rhombohedral Cs3Rb2CuSb2 (space group R-3m), neutral vacant Sb site, calculated in a cell of 32 atoms; r²SCAN+rVV10; total spin magnetic moment of the cell 1 μ_B; largest single-site spin moment (m_max) 0.063 μ_B
orthorhombic Cu5Zn6 (space group Immm), neutral vacant Zn site (11-fold site), calculated in a cell of 33 atoms; r2SCAN (remark: doubtful); density of states within about 0.4 eV of the Fermi energy 0.282 states/eV per atom
cubic NbW3 (110) surface (space group Fm-3m), thickness t = 6.7 Å; PBEsol+DMFT; calculated energy gap 0.00 eV
Au2AgAl (space group P4/mmm), (110) surface, 6.6 Å film; SOGGA (remark: doubtful: it includes the strain energy of another functional's geometry); γ_surf 1.17 J m⁻²
cubic Li2ZnSi (space group F-43m); GW (G₀W₀@r²SCAN); calculated maximum gap around the Fermi energy 0.512 eV; calculated E_LUMO − E_HOMO 0.512 eV
tetragonal BaPt2As2 (space group I4/mmm), substitutional P on the As site, 1 out of 10; r2SCAN; substitution energy E_sub -0.15 eV
triclinic Ni5Sb2 (space group P-1), substitutional Sn on the Sb site (10-fold site), 1 out of 8; PBEsol; substitution energy E_sub -0.08 eV
YPt2Cu (space group P4/mmm), neutral Cu-on-Y antisite, 32-atom cell, from the pure elements; r²SCAN+D3(BJ) (remark: doubtful); E_form 2.98 eV